Formula	Symmetry	Method	D(E) averaged from about 0.4 eV below to about 0.4 eV above EF [states/eV per atom]	Spin polarization near EF [%]	Maximum atom-resolved spin moment [μB]
Ti2VMoSe8	Cm	rVV10	0.587	20.90	0.928